First-principles data

Within r2SCAN+rVV10, a (110) SrTiO₃/SrZrO₃ perovskite SL (period of 3 + 1 cation layers, stress-free P21 structure, a ≤ b in pseudocubic notation) (remark: this method missed its lab check; the cell is polar, so this may be a frozen ferroelectric's response; omits the quantum motion that keeps real SrTiO3 non-polar) is found to have an ω_soft (E ∥ a) of 129 cm-1, an ω_soft (E ∥ b) of 129 cm-1, an ω_soft (E ∥ c) of 140 cm-1, a relative contribution of the soft mode to the lattice dielectric constant along a of 0.34, a relative weight of the soft mode in the phonon part of the permittivity (E ∥ b) of 0.17 and a c-axis soft-mode contribution normalized to the c-axis ionic dielectric constant of 0.21.

Within r2SCAN+rVV10, Y/F co-doped BaZrO₃ perovskite (1 Y replacing Zr and 1 F replacing O per 8 f.u.) (most favorable arrangement found, cell and ions relaxed, space group Cm (No. 8), referred to pseudo-cubic axes a ≤ b ≤ c) (remark: this method missed its lab check; the cell is polar, so this may be a frozen ferroelectric's response) is found to have an ω_soft (E ∥ a) of 109 cm-1, an ω_soft (E ∥ b) of 196 cm-1, an ω_soft (E ∥ c) of 196 cm-1, a relative contribution of the soft mode to the lattice dielectric constant along a of 0.38, a relative weight of the soft mode in the phonon part of the permittivity (E ∥ b) of 0.13 and a c-axis soft-mode contribution normalized to the c-axis ionic dielectric constant of 0.13.

Nd/Al co-doped BaTiO₃ perovskite (4 Nd replacing Ba and 4 Al replacing Ti per 8 f.u.) (unstressed Cc phase, one quasi-random configuration, a ≤ b ≤ c in the pseudocubic frame) was studied in DFT (PBEsol) (remark: the same calculation in r2SCAN+rVV10 missed its lab check), where its ω_soft (E ∥ a) equals 84 cm-1, its ω_soft (E ∥ b) equals 84 cm-1, its ω_soft (E ∥ c) equals 84 cm-1, its relative contribution of the soft mode to the lattice dielectric constant along a equals 0.10, its relative weight of the soft mode in the phonon part of the permittivity (E ∥ b) equals 0.10 and its c-axis soft-mode contribution normalized to the c-axis ionic dielectric constant equals 0.12.

Within DFT-LDA, perovskite SrTiO3 with 6 Ca for Sr and 6 Zr for Ti in 8 formula units (one quasi-random cell, stress-free, space group P1, pseudocubic axes a ≤ b ≤ c) (remark: the same calculation in r2SCAN+rVV10 missed its lab check; the perovskite cell's tilts and polarity may come from its cation order; the cell is polar, so this may be a frozen ferroelectric's response; omits the quantum motion that keeps real SrTiO3 non-polar) is found to have an ω_soft (E ∥ a) of 60 cm-1, an ω_soft (E ∥ b) of 60 cm-1, an ω_soft (E ∥ c) of 292 cm-1, a relative contribution of the soft mode to the lattice dielectric constant along a of 0.44, a relative weight of the soft mode in the phonon part of the permittivity (E ∥ b) of 0.10 and a c-axis soft-mode contribution normalized to the c-axis ionic dielectric constant of 0.06.

Within r2SCAN+rVV10, Ruddlesden-Popper Ba4Ti3O10 ((001) film at -2% biaxial strain, space group Fmm2, the ideal Ruddlesden-Popper cell's axes a ≤ b) (remark: this method missed its lab check; functionals disagree on whether it's polar; the soft mode is very sensitive to the pseudopotentials; the cell is polar, so this may be a frozen ferroelectric's response; r2SCAN+rVV10 missed a lab check of how strain shifts anatase's soft mode) is found to have an ω_soft (E ∥ a) of 80 cm-1, an ω_soft (E ∥ b) of 80 cm-1, an ω_soft (E ∥ c) of 113 cm-1, a relative contribution of the soft mode to the lattice dielectric constant along a of 0.53, a relative weight of the soft mode in the phonon part of the permittivity (E ∥ b) of 0.53 and a c-axis soft-mode contribution normalized to the c-axis ionic dielectric constant of 0.33.

Sr₅Ti₄O₁₃:Ba (Ruddlesden-Popper structure, 1 Ba in place of Sr per 2 f.u.) (zero-stress equilibrium, P1 structure, high-symmetry RP parent axes a ≤ b) was studied in DFT (PBEsol) (remark: the same calculation in r2SCAN+rVV10 missed its lab check; functionals disagree on whether it's polar; the cell is polar, so this may be a frozen ferroelectric's response), where its ω_soft (E ∥ a) equals 50 cm-1, its ω_soft (E ∥ b) equals 50 cm-1, its ω_soft (E ∥ c) equals 167 cm-1, its relative contribution of the soft mode to the lattice dielectric constant along a equals 0.47, its relative weight of the soft mode in the phonon part of the permittivity (E ∥ b) equals 0.33 and its c-axis soft-mode contribution normalized to the c-axis ionic dielectric constant equals 0.14.

Ba/Hf co-doped SrTiO₃ perovskite (2 Ba replacing Sr and 2 Hf replacing Ti per 8 f.u.) (unstressed Cc phase, one quasi-random configuration, a ≤ b ≤ c in the pseudocubic frame) was studied in r2SCAN+rVV10 (remark: this method missed its lab check; the cell is polar, so this may be a frozen ferroelectric's response; omits the quantum motion that keeps real SrTiO3 non-polar), where its ω_soft (E ∥ a) equals 162 cm-1, its ω_soft (E ∥ b) equals 162 cm-1, its ω_soft (E ∥ c) equals 88 cm-1, its relative contribution of the soft mode to the lattice dielectric constant along a equals 0.18, its relative weight of the soft mode in the phonon part of the permittivity (E ∥ b) equals 0.18 and its c-axis soft-mode contribution normalized to the c-axis ionic dielectric constant equals 0.11.

Within r2SCAN+rVV10, a rutile (101) TiO₂/ZrO₂ SL (m = 3 and n = 1 cation layers, stress σ = 0, SG P21/c, parent rutile basis) (remark: this method missed its lab check; the rutile cell can't hold a distortion that may lower it; undoped rutile TiO2 comes out much too soft) is found to have an ω_soft (E ∥ a) of 54 cm-1, an ω_soft (E ∥ b) of 54 cm-1, an ω_soft (E ∥ c) of 54 cm-1, a relative contribution of the soft mode to the lattice dielectric constant along a of 0.26, a relative weight of the soft mode in the phonon part of the permittivity (E ∥ b) of 0.35 and a c-axis soft-mode contribution normalized to the c-axis ionic dielectric constant of 0.51.

Within DFT (PBEsol), a (100) superlattice of anatase TiO2 and GeO2 (3 and 1 cation planes in turn, stress-free, space group Pmma, the ideal anatase cell's axes) (remark: the same calculation in r2SCAN+rVV10 missed its lab check) is found to have an ω_soft (E ∥ a) of 256 cm-1, an ω_soft (E ∥ b) of 253 cm-1, an ω_soft (E ∥ c) of 345 cm-1, a relative contribution of the soft mode to the lattice dielectric constant along a of 0.59, a relative weight of the soft mode in the phonon part of the permittivity (E ∥ b) of 0.49 and a c-axis soft-mode contribution normalized to the c-axis ionic dielectric constant of 0.53.

Within DFT-LDA, Zr-site co-substituted SrZrO₃ perovskite (1 Mg + 2 Ta, 8-f.u. cell) (minimum-energy configuration among those sampled, fully optimized, P-1 symmetry, a ≤ b ≤ c in pseudocubic notation) (remark: the same calculation in r2SCAN+rVV10 missed its lab check) is found to have an ω_soft (E ∥ a) of 89 cm-1, an ω_soft (E ∥ b) of 79 cm-1, an ω_soft (E ∥ c) of 142 cm-1, a relative contribution of the soft mode to the lattice dielectric constant along a of 0.11, a relative weight of the soft mode in the phonon part of the permittivity (E ∥ b) of 0.10 and a c-axis soft-mode contribution normalized to the c-axis ionic dielectric constant of 0.16.

Within DFT (PBEsol), rutile-structured TiO₂ with Ti-site co-substitution of 1 Y and 1 V per 16-f.u. supercell (most stable configuration found, cell and ions fully relaxed, Cm symmetry, ideal rutile axes (a ≤ b)) (remark: the same calculation in r2SCAN+rVV10 missed its lab check; the rutile cell can't hold a distortion that may lower it; the cell is polar, so this may be a frozen ferroelectric's response; its symmetry isn't settled; undoped rutile TiO2 comes out much too soft) is found to have an ω_soft (E ∥ a) of -4 cm-1, an ω_soft (E ∥ b) of -4 cm-1, an ω_soft (E ∥ c) of 67 cm-1, a relative contribution of the soft mode to the lattice dielectric constant along a of 0.47, a relative weight of the soft mode in the phonon part of the permittivity (E ∥ b) of 0.47 and a c-axis soft-mode contribution normalized to the c-axis ionic dielectric constant of 0.29.

rutile TiO2 with 1 Be for Ti and 1 W for Ti in 16 formula units (lowest arrangement found, stress-free, space group P1, the ideal rutile cell's axes a ≤ b) was studied in r2SCAN+rVV10 (remark: this method missed its lab check; the rutile cell is partly reconstructed; the rutile cell can't hold a distortion that may lower it; the cell is polar, so this may be a frozen ferroelectric's response; undoped rutile TiO2 comes out much too soft), where its ω_soft (E ∥ a) equals 170 cm-1, its ω_soft (E ∥ b) equals 160 cm-1, its ω_soft (E ∥ c) equals 79 cm-1, its relative contribution of the soft mode to the lattice dielectric constant along a equals 0.46, its relative weight of the soft mode in the phonon part of the permittivity (E ∥ b) equals 0.31 and its c-axis soft-mode contribution normalized to the c-axis ionic dielectric constant equals 0.35.

Within r2SCAN+rVV10, Si-substituted perovskite BaZrO₃ (1 Si on Zr sites per 8 formula units) (stress-free, space group Cm, pseudocubic axes a ≤ b ≤ c) (remark: this method missed its lab check; functionals disagree on how polar it is; the cell is polar, so this may be a frozen ferroelectric's response; its symmetry isn't settled) is found to have an ω_soft (E ∥ a) of 119 cm-1, an ω_soft (E ∥ b) of 119 cm-1, an ω_soft (E ∥ c) of 119 cm-1, a relative contribution of the soft mode to the lattice dielectric constant along a of 0.15, a relative weight of the soft mode in the phonon part of the permittivity (E ∥ b) of 0.15 and a c-axis soft-mode contribution normalized to the c-axis ionic dielectric constant of 0.20.

O-site co-substituted SrZrO₃ perovskite (1 N + 1 F, 8-f.u. cell) (zero-stress geometry in P1, lowest-energy atomic arrangement found, axes chosen so that a_pc ≤ b_pc ≤ c_pc) was studied in DFT-LDA (remark: the same calculation in r2SCAN+rVV10 missed its lab check; the cell is polar, so this may be a frozen ferroelectric's response), where its ω_soft (E ∥ a) equals 216 cm-1, its ω_soft (E ∥ b) equals 216 cm-1, its ω_soft (E ∥ c) equals 151 cm-1, its relative contribution of the soft mode to the lattice dielectric constant along a equals 0.14, its relative weight of the soft mode in the phonon part of the permittivity (E ∥ b) equals 0.12 and its c-axis soft-mode contribution normalized to the c-axis ionic dielectric constant equals 0.12.

rock-salt MgO with 1 Ge in place of Mg and 1 vacant Mg site in a 16 f.u. cell (minimum-energy configuration among those sampled, fully optimized, I4/mmm symmetry, a ≤ b ≤ c in pseudocubic notation) was studied in DFT-LDA (remark: the same calculation in r2SCAN+rVV10 missed its lab check), where its ω_soft (E ∥ a) equals 351 cm-1, its ω_soft (E ∥ b) equals 351 cm-1, its ω_soft (E ∥ c) equals 422 cm-1, its relative contribution of the soft mode to the lattice dielectric constant along a equals 0.23, its relative weight of the soft mode in the phonon part of the permittivity (E ∥ b) equals 0.23 and its c-axis soft-mode contribution normalized to the c-axis ionic dielectric constant equals 0.44.

Within DFT-LDA, Ca/Hf co-doped SrTiO₃ perovskite (6 Ca replacing Sr and 6 Hf replacing Ti per 8 f.u.) (one SQS supercell relaxed to zero stress, P1 symmetry, pseudocubic a ≤ b ≤ c) (remark: the same calculation in r2SCAN+rVV10 missed its lab check; the perovskite cell's tilts and polarity may come from its cation order; the cell is polar, so this may be a frozen ferroelectric's response; omits the quantum motion that keeps real SrTiO3 non-polar) is found to have an ω_soft (E ∥ a) of 67 cm-1, an ω_soft (E ∥ b) of 191 cm-1, an ω_soft (E ∥ c) of 189 cm-1, a relative contribution of the soft mode to the lattice dielectric constant along a of 0.18, a relative weight of the soft mode in the phonon part of the permittivity (E ∥ b) of 0.13 and a c-axis soft-mode contribution normalized to the c-axis ionic dielectric constant of 0.07.

Within r2SCAN+rVV10, rock-salt MgO with 1 Zr in place of Mg and 1 vacant Mg site in a 16 f.u. cell (minimum-energy configuration among those sampled, fully optimized, I4/mmm symmetry, a ≤ b ≤ c in pseudocubic notation) (remark: this method missed its lab check) is found to have an ω_soft (E ∥ a) of 268 cm-1, an ω_soft (E ∥ b) of 268 cm-1, an ω_soft (E ∥ c) of 287 cm-1, a relative contribution of the soft mode to the lattice dielectric constant along a of 0.13, a relative weight of the soft mode in the phonon part of the permittivity (E ∥ b) of 0.13 and a c-axis soft-mode contribution normalized to the c-axis ionic dielectric constant of 0.43.

Zr-site co-substituted BaZrO₃ perovskite (1 Sc + 1 Ta, 8-f.u. cell) (minimum-energy configuration among those sampled, fully optimized, P2/m symmetry, a ≤ b ≤ c in pseudocubic notation) was studied in DFT (PBEsol) (remark: the same calculation in r2SCAN+rVV10 missed its lab check; its symmetry isn't settled), where its ω_soft (E ∥ a) equals 101 cm-1, its ω_soft (E ∥ b) equals 106 cm-1, its ω_soft (E ∥ c) equals 108 cm-1, its relative contribution of the soft mode to the lattice dielectric constant along a equals 0.11, its relative weight of the soft mode in the phonon part of the permittivity (E ∥ b) equals 0.49 and its c-axis soft-mode contribution normalized to the c-axis ionic dielectric constant equals 0.36.

Nb-substituted perovskite KTaO₃ (2 Nb on Ta sites per 8 formula units) (stress-free SQS, one configuration, sp. gr. Cm, pseudocubic c ≥ b ≥ a) was studied in DFT (PBEsol) (remark: the same calculation in r2SCAN+rVV10 missed its lab check; functionals disagree on how polar it is; the cell is polar, so this may be a frozen ferroelectric's response; the soft mode is very sensitive to the pseudopotentials), where its ω_soft (E ∥ a) equals 84 cm-1, its ω_soft (E ∥ b) equals 84 cm-1, its ω_soft (E ∥ c) equals 77 cm-1, its relative contribution of the soft mode to the lattice dielectric constant along a equals 0.53, its relative weight of the soft mode in the phonon part of the permittivity (E ∥ b) equals 0.53 and its c-axis soft-mode contribution normalized to the c-axis ionic dielectric constant equals 0.59.

Within DFT-LDA, a rutile TiO₂ supercell of 16 formula units containing 1 titanium vacancy and 4 P substituting for Ti (lowest-energy arrangement identified, zero stress, space group P1, ideal rutile cell setting with a ≤ b) (remark: the same calculation in r2SCAN+rVV10 missed its lab check; the rutile cell can't hold a distortion that may lower it; the cell is polar, so this may be a frozen ferroelectric's response; undoped rutile TiO2 comes out much too soft) is found to have an ω_soft (E ∥ a) of 152 cm-1, an ω_soft (E ∥ b) of 98 cm-1, an ω_soft (E ∥ c) of 89 cm-1, a relative contribution of the soft mode to the lattice dielectric constant along a of 0.11, a relative weight of the soft mode in the phonon part of the permittivity (E ∥ b) of 0.16 and a c-axis soft-mode contribution normalized to the c-axis ionic dielectric constant of 0.11.

Within DFT-LDA, rock-salt SrO with 1 Mg for Sr in 16 formula units (stress-free, space group R3m, pseudocubic axes a ≤ b ≤ c) (remark: the same calculation in r2SCAN+rVV10 missed its lab check) is found to have an ω_soft (E ∥ a) of 210 cm-1, an ω_soft (E ∥ b) of 210 cm-1, an ω_soft (E ∥ c) of 210 cm-1, a relative contribution of the soft mode to the lattice dielectric constant along a of 0.14, a relative weight of the soft mode in the phonon part of the permittivity (E ∥ b) of 0.14 and a c-axis soft-mode contribution normalized to the c-axis ionic dielectric constant of 0.14.

Within DFT-LDA, rock-salt MgO:Ti,Li with 1 Ti_Mg and 2 Li_Mg in 16 formula units (minimum-energy configuration among those sampled, fully optimized, I4/mmm symmetry, a ≤ b ≤ c in pseudocubic notation) (remark: the same calculation in r2SCAN+rVV10 missed its lab check) is found to have an ω_soft (E ∥ a) of 263 cm-1, an ω_soft (E ∥ b) of 270 cm-1, an ω_soft (E ∥ c) of 270 cm-1, a relative contribution of the soft mode to the lattice dielectric constant along a of 0.11, a relative weight of the soft mode in the phonon part of the permittivity (E ∥ b) of 0.11 and a c-axis soft-mode contribution normalized to the c-axis ionic dielectric constant of 0.11.

Ti-site co-substituted CaTiO₃ perovskite (1 Mg + 2 Nb, 8-f.u. cell) (zero-stress geometry in P1, lowest-energy atomic arrangement found, axes chosen so that a_pc ≤ b_pc ≤ c_pc) was studied in DFT (PBEsol) (remark: the same calculation in r2SCAN+rVV10 missed its lab check; the cell is polar, so this may be a frozen ferroelectric's response), where its ω_soft (E ∥ a) equals 78 cm-1, its ω_soft (E ∥ b) equals 63 cm-1, its ω_soft (E ∥ c) equals 63 cm-1, its relative contribution of the soft mode to the lattice dielectric constant along a equals 0.22, its relative weight of the soft mode in the phonon part of the permittivity (E ∥ b) equals 0.29 and its c-axis soft-mode contribution normalized to the c-axis ionic dielectric constant equals 0.28.

Sr₄Ti₃O₁₀ in the Ruddlesden-Popper structure with lanthanum and sodium dopants on strontium sites (2 La and 2 Na in 2 formula units) (lowest arrangement found, stress-free, space group Pc, the ideal Ruddlesden-Popper cell's axes a ≤ b) was studied in DFT-LDA (remark: the same calculation in r2SCAN+rVV10 missed its lab check; the Ruddlesden-Popper cell can't hold tilts that may lower it; the cell is polar, so this may be a frozen ferroelectric's response; its symmetry isn't settled), where its ω_soft (E ∥ a) equals 142 cm-1, its ω_soft (E ∥ b) equals 142 cm-1, its ω_soft (E ∥ c) equals 192 cm-1, its relative contribution of the soft mode to the lattice dielectric constant along a equals 0.18, its relative weight of the soft mode in the phonon part of the permittivity (E ∥ b) equals 0.18 and its c-axis soft-mode contribution normalized to the c-axis ionic dielectric constant equals 0.14.

Sr-deficient perovskite SrZrO₃ with 1 Sr-site vacancy and 2 Sr-site Bi per 8 f.u. (unstressed, most stable arrangement identified, Pm space group, pseudo-cubic notation with a ≤ b ≤ c) was studied in DFT (PBEsol) (remark: the same calculation in r2SCAN+rVV10 missed its lab check; the cell is polar, so this may be a frozen ferroelectric's response), where its ω_soft (E ∥ a) equals 64 cm-1, its ω_soft (E ∥ b) equals 215 cm-1, its ω_soft (E ∥ c) equals 56 cm-1, its relative contribution of the soft mode to the lattice dielectric constant along a equals 0.10, its relative weight of the soft mode in the phonon part of the permittivity (E ∥ b) equals 0.17 and its c-axis soft-mode contribution normalized to the c-axis ionic dielectric constant equals 0.20.

Sr₄Ti₃O₁₀:Sn (Ruddlesden-Popper structure, 2 Sn in place of Ti per 2 f.u.) (lowest arrangement found, stress-free, space group Cmce, the ideal Ruddlesden-Popper cell's axes a ≤ b) was studied in r2SCAN+rVV10 (remark: this method missed its lab check; the Ruddlesden-Popper cell can't hold tilts that may lower it; functionals give different space groups), where its ω_soft (E ∥ a) equals 77 cm-1, its ω_soft (E ∥ b) equals 77 cm-1, its ω_soft (E ∥ c) equals 183 cm-1, its relative contribution of the soft mode to the lattice dielectric constant along a equals 0.22, its relative weight of the soft mode in the phonon part of the permittivity (E ∥ b) equals 0.22 and its c-axis soft-mode contribution normalized to the c-axis ionic dielectric constant equals 0.17.

Mg-substituted perovskite SrZrO₃ (1 Mg on Sr sites per 8 formula units) (σ = 0, Pm, pseudocubic axes sorted a ≤ b ≤ c) was studied in DFT-LDA (remark: the same calculation in r2SCAN+rVV10 missed its lab check), where its ω_soft (E ∥ a) equals 99 cm-1, its ω_soft (E ∥ b) equals 217 cm-1, its ω_soft (E ∥ c) equals 229 cm-1, its relative contribution of the soft mode to the lattice dielectric constant along a equals 0.12, its relative weight of the soft mode in the phonon part of the permittivity (E ∥ b) equals 0.28 and its c-axis soft-mode contribution normalized to the c-axis ionic dielectric constant equals 0.12.

Ruddlesden-Popper-type Sr₅Ti₄O₁₃ with 1 La and 1 Al substituting for Sr and Ti, respectively, per 2 formula units (lowest-energy ordering found, relaxed to zero stress, SG P1, in-plane axes of the ideal Ruddlesden-Popper cell labeled a ≤ b) was studied in DFT (PBEsol) (remark: the same calculation in r2SCAN+rVV10 missed its lab check; functionals disagree on whether it's polar; the cell is polar, so this may be a frozen ferroelectric's response), where its ω_soft (E ∥ a) equals 40 cm-1, its ω_soft (E ∥ b) equals 55 cm-1, its ω_soft (E ∥ c) equals 278 cm-1, its relative contribution of the soft mode to the lattice dielectric constant along a equals 0.18, its relative weight of the soft mode in the phonon part of the permittivity (E ∥ b) equals 0.28 and its c-axis soft-mode contribution normalized to the c-axis ionic dielectric constant equals 0.19.

Within DFT-LDA, Ca-doped rock-salt BaO (2 Ca replacing Ba in 16 formula units) (one quasi-random cell, stress-free, space group Fmm2, pseudocubic axes a ≤ b ≤ c) (remark: the same calculation in r2SCAN+rVV10 missed its lab check; functionals disagree on whether it's polar; the cell is polar, so this may be a frozen ferroelectric's response) is found to have an ω_soft (E ∥ a) of 33 cm-1, an ω_soft (E ∥ b) of 33 cm-1, an ω_soft (E ∥ c) of 136 cm-1, a relative contribution of the soft mode to the lattice dielectric constant along a of 0.38, a relative weight of the soft mode in the phonon part of the permittivity (E ∥ b) of 0.38 and a c-axis soft-mode contribution normalized to the c-axis ionic dielectric constant of 0.19.

an anatase TiO₂ supercell of 16 formula units with 1 Er and 1 Ta substituting for Ti (stress-free P1 structure, lowest-energy arrangement identified, parent anatase axes, a ≤ b) was studied in DFT (PBEsol) (remark: the same calculation in r2SCAN+rVV10 missed its lab check; the cell is polar, so this may be a frozen ferroelectric's response), where its ω_soft (E ∥ a) equals 224 cm-1, its ω_soft (E ∥ b) equals 222 cm-1, its ω_soft (E ∥ c) equals 293 cm-1, its relative contribution of the soft mode to the lattice dielectric constant along a equals 0.30, its relative weight of the soft mode in the phonon part of the permittivity (E ∥ b) equals 0.45 and its c-axis soft-mode contribution normalized to the c-axis ionic dielectric constant equals 0.14.